Relaxed structures from a DFT study of a kink in the A step (close-packed, with a square microfacet) on the (111) surface of Ir (Fm-3m); unreconstructed, from the vicinal (15 13 23) surface with kinks 12.2 Å apart and terraces 8.9 Å wide

They can include metastable forms, forms that only their symmetry keeps from distorting, and reference structures, such as a clean host or a free molecule. Many lattices were held, and may come from another functional.

A slab (96 Ir atoms), relaxed in PBEsol:
96
Lattice="12.4281 0 0 0.2959 8.9899 0 0 0 24" pbc="T T F"
Ir 3.049 3.52 6.169
Ir 0.456 4.006 6.278
Ir 10.244 4.486 6.402
Ir 7.569 4.963 6.527
Ir 4.879 5.395 6.622
Ir 2.21 5.911 6.734
Ir 11.979 6.391 6.857
Ir 9.323 6.866 6.972
Ir 6.652 7.343 7.082
Ir 3.998 7.845 7.207
Ir 1.333 8.351 7.332
Ir 11.098 8.842 7.457
Ir 8.159 0.345 7.574
Ir 5.512 0.813 7.677
Ir 2.846 1.334 7.7
Ir 0.157 1.835 7.835
Ir 9.908 2.323 7.962
Ir 7.251 2.817 8.1
Ir 4.627 3.293 8.214
Ir 1.916 3.818 8.433
Ir 11.661 4.306 8.575
Ir 9.016 4.793 8.69
Ir 6.347 5.298 8.81
Ir 3.691 5.824 8.958
Ir 1.029 6.337 9.094
Ir 10.793 6.828 9.214
Ir 8.131 7.318 9.324
Ir 5.469 7.811 9.439
Ir 2.806 8.317 9.553
Ir 12.575 8.808 9.678
Ir 9.62 0.309 9.808
Ir 6.959 0.802 9.914
Ir 4.289 1.299 10.015
Ir 1.627 1.79 10.136
Ir 11.391 2.283 10.263
Ir 8.728 2.779 10.397
Ir 6.066 3.276 10.521
Ir 3.405 3.77 10.649
Ir 0.737 4.27 10.778
Ir 10.49 4.772 10.939
Ir 7.826 5.271 11.062
Ir 5.166 5.765 11.187
Ir 2.511 6.258 11.333
Ir 12.273 6.751 11.467
Ir 9.607 7.25 11.589
Ir 6.948 7.745 11.709
Ir 4.29 8.243 11.818
Ir 1.627 8.743 11.936
Ir 11.097 0.247 12.064
Ir 8.434 0.747 12.182
Ir 5.776 1.245 12.291
Ir 3.117 1.74 12.411
Ir 0.451 2.239 12.533
Ir 10.213 2.732 12.667
Ir 7.558 3.225 12.813
Ir 4.898 3.719 12.938
Ir 2.234 4.218 13.061
Ir 11.987 4.72 13.222
Ir 9.319 5.22 13.351
Ir 6.658 5.714 13.479
Ir 3.996 6.211 13.603
Ir 1.333 6.707 13.737
Ir 11.097 7.2 13.864
Ir 8.435 7.691 13.985
Ir 5.765 8.188 14.086
Ir 3.104 8.681 14.192
Ir 0.149 0.182 14.322
Ir 9.918 0.673 14.447
Ir 7.255 1.179 14.561
Ir 4.593 1.672 14.676
Ir 1.931 2.162 14.786
Ir 11.695 2.653 14.906
Ir 9.033 3.166 15.042
Ir 6.377 3.692 15.19
Ir 3.708 4.197 15.31
Ir 1.063 4.684 15.425
Ir 10.808 5.172 15.567
Ir 8.097 5.697 15.786
Ir 5.473 6.173 15.9
Ir 2.816 6.667 16.038
Ir 12.567 7.154 16.165
Ir 9.878 7.656 16.3
Ir 7.212 8.177 16.323
Ir 4.565 8.645 16.426
Ir 1.626 0.148 16.543
Ir 11.391 0.639 16.668
Ir 8.726 1.145 16.793
Ir 6.072 1.646 16.918
Ir 3.401 2.124 17.028
Ir 0.745 2.599 17.143
Ir 10.514 3.079 17.266
Ir 7.846 3.595 17.378
Ir 5.155 4.027 17.473
Ir 2.48 4.504 17.598
Ir 12.268 4.984 17.722
Ir 9.675 5.47 17.831

A slab (73 Ir atoms), relaxed in PBEsol:
73
Lattice="12.4281 0 0 0.2959 8.9899 0 0 0 21.1" pbc="T T F"
Ir 9.409 0.225 6.181
Ir 6.818 0.716 6.291
Ir 4.179 1.196 6.413
Ir 1.509 1.677 6.537
Ir 11.244 2.106 6.626
Ir 8.572 2.621 6.73
Ir 5.912 3.108 6.857
Ir 3.255 3.583 6.97
Ir 0.584 4.065 7.073
Ir 10.357 4.56 7.195
Ir 7.699 5.07 7.319
Ir 5.031 5.567 7.445
Ir 2.386 6.057 7.571
Ir 12.168 6.53 7.679
Ir 9.499 7.044 7.699
Ir 6.811 7.542 7.831
Ir 4.13 8.036 7.985
Ir 1.468 8.53 8.113
Ir 10.98 0.021 8.233
Ir 8.28 0.545 8.458
Ir 5.603 1.032 8.588
Ir 2.957 1.52 8.702
Ir 0.288 2.021 8.82
Ir 10.061 2.546 8.959
Ir 7.399 3.057 9.087
Ir 4.734 3.552 9.21
Ir 2.07 4.042 9.318
Ir 11.838 4.538 9.425
Ir 9.178 5.043 9.545
Ir 6.515 5.536 9.663
Ir 3.849 6.03 9.799
Ir 1.184 6.516 9.922
Ir 10.945 7.015 10.029
Ir 8.287 7.504 10.147
Ir 5.626 7.999 10.288
Ir 2.954 8.499 10.423
Ir 0 0 10.55
Ir 9.77 0.491 10.677
Ir 7.098 0.991 10.812
Ir 4.437 1.486 10.953
Ir 1.779 1.975 11.071
Ir 11.54 2.474 11.178
Ir 8.875 2.96 11.301
Ir 6.209 3.454 11.437
Ir 3.546 3.947 11.555
Ir 0.886 4.452 11.675
Ir 10.654 4.948 11.782
Ir 7.99 5.438 11.89
Ir 5.325 5.933 12.013
Ir 2.663 6.444 12.141
Ir 12.436 6.969 12.28
Ir 9.767 7.47 12.398
Ir 7.121 7.958 12.512
Ir 4.444 8.445 12.642
Ir 1.744 8.968 12.867
Ir 11.256 0.46 12.987
Ir 8.594 0.954 13.115
Ir 5.913 1.448 13.269
Ir 3.225 1.946 13.401
Ir 0.556 2.46 13.421
Ir 10.338 2.933 13.529
Ir 7.693 3.422 13.655
Ir 5.025 3.92 13.781
Ir 2.367 4.43 13.905
Ir 12.14 4.925 14.027
Ir 9.469 5.407 14.13
Ir 6.812 5.882 14.243
Ir 4.152 6.369 14.37
Ir 1.48 6.884 14.474
Ir 11.215 7.313 14.563
Ir 8.545 7.794 14.687
Ir 5.906 8.274 14.809
Ir 3.316 8.764 14.919
